Compound	Space group	Case	Theory	Calculated band gap Eg [eV]	measured
In4AlN5	No. 44	-	HISS	1.7	-
t-hafnia	-	+1.5% axial strain in the [001] direction	r2SCAN	5.3	unstrained HfO2 (amorphous): band gap = 5.7 eV (electron energy loss spectroscopy)
TlLaF4	P4/mmm	-	HSE06	5.0	-
YSc2Ga2N5	No. 139	fixed YSc2In2N5 cell	r2SCAN	0.0	-
ZnTaN2	P4/mmm	on the lattice of MgTaN2	TPSS	0.0	-
AuCuSn	Imm2	-	HISS+SOC	0.0	-
aluminum oxide	No. 12	fixed Ga2O3 cell	GW (G0W0 from r2SCAN)	6.5	unstrained Al2O3 (θ, C2/m): band gap = 7.4 eV
ZnGa6SnN8	No. 111	-	mBJ	1.9	-
Pt5Cu	No. 38	-	HSE06	0.0	-
ZrTiGe	No. 139	-	optB88-vdW	0.0	-
Ti2Ru5Ir	No. 38	-	PBEsol	0.0	-
TaNb2V2	No. 8	-	vdW-DF-cx	0.0	-
RbCuSe	No. 187	-	HSE06	1.2	-
Ta5Nb3Au2	No. 38	-	HSE06	0.0	-
Ca2ZnO3	No. 164	-	DD-RSH-CAM	6.3	-
Ca3MgSe4	No. 221	-	TASK	3.5	-